Computed values

PbBr₂(100) (space group P4₂/mnm), d_slab = 14.1 Å
functional: PBEsol
mean nearest-neighbor separation: 2.895 Å
film thickness t from the outermost nuclear positions: 12.43 Å
shortest interatomic distance: 2.853 Å

Ga₈PAs₆Sb (space group Pmm2), neutral P antisite on the As site (site 3 of 3), calculated in a cell of 32 atoms
functional: HSE06@PBE
calculated widest gap in the density of states around EF: 1.119 eV
calculated E_LUMO − E_HOMO: 1.119 eV